Simulation summary

Calculations on TiTaO₄ (space group I4₁md) with r²SCAN+U yield a net moment of 0.0 μB per atom.